DFT (LDA) predicts that monoclinic Li$_2$MnO$_3$ (-3% (001) biaxial strain) (remark: doubtful) has an electron effective mass of 3.28 mₑ.

r2SCAN+D3(BJ)-ATM gives ScInSiGeO$_7$ (P1, No. 1) (-2.4% (001) biaxial strain) an electron effective mass of 0.45 mₑ.